Computed values

Calculations on monoclinic In2SiO5 (space group #12) with r2SCAN yield an enthalpy of formation of -2.20 eV per atom.
With r²SCAN+rVV10, we obtain for tetragonal Cu4SnTe4 (space group #139) a mass per unit volume of 7.66 g/cc, an energy relative to competing phases of 124 meV per atom, an atomization energy per atom of 3.35 eV per atom and a DOS at EF of 0.51 per eV per atom.
With PBEsol, we obtain for the (10-11) face of rhombohedral AgGaS2 (space group #166) (remark: perhaps lowered by a distortion) a surface energy of 0.35 J m-2.
Calculations on orthorhombic GeTaSe4 (space group #36) with r²SCAN+rVV10 yield a maximum local moment m_max of 0.27 μB, a magnetic polarization J of 0.00 T and an energy of the lowest non-ferromagnetic order relative to the ferromagnetic state of -14 meV per magnetic atom.
With r2SCAN, we obtain for hexagonal NaTi2Se3 (space group #194) a magnetic moment per atom of 0.00 μB per atom.
Calculations on MgMn5Ti(PO4)6 (space group P1) with r²SCAN+U yield an enthalpy of formation of -2.51 eV per atom.
With r²SCAN+rVV10, we obtain for tetragonal FeTa2Te6 (space group #123) a mass per unit volume of 8.56 g/cc, an energy relative to competing phases of 328 meV per atom, an atomization energy per atom of 4.07 eV per atom and a DOS at EF of 0.53 per eV per atom.
With r²SCAN+U+rVV10, we obtain for Fe3(PO4)(OH)6·3H2O (space group C2/m) (remark: the magnetic order is undecided) a magnetic moment per atom of 0.00 μB per atom.
Calculations on tetragonal YRhZnSi (space group #129) with r2SCAN yield an average volume per atom of 19.6 Å³/atom.
Calculations on rhombohedral NiCr3O6 (space group #148) with r²SCAN+U yield a maximum local moment m_max of 2.39 μB, a magnetic polarization J of 0.00 T and an energy of the lowest non-ferromagnetic order relative to the ferromagnetic state of -19 meV per magnetic atom.
With r2SCAN, we obtain for hexagonal Sc5Sn3 (space group #193) an enthalpy of formation of -0.75 eV per atom.
Calculations on rhombohedral Mg2Ti3O8 (space group #166) with HSE06 yield a computed minimum direct band gap of 4.40 eV and a mass per unit volume of 3.53 g/cc.
With r²SCAN+rVV10, we obtain for monoclinic MoMn3As3 (space group #12) an average volume per atom of 16.2 Å³/atom.
Calculations on orthorhombic ZnSnN2 (space group #33) with an optimally tuned hybrid (PBE-based) yield a tuned SR EXX fraction of 19.3 % and a Wannier function spread (tuning orbital) of 1.55 Å².
Calculations on rhombohedral Ca2OSe (space group #166) with r2SCAN yield a mass per unit volume of 3.76 g/cc, an energy relative to competing phases of 221 meV per atom and an atomization energy per atom of 4.93 eV per atom.
Calculations on the (10-11) surface of Mo2MnIr9 (space group R-3m) with r²SCAN+rVV10 yield a surface energy of 3.36 J m-2.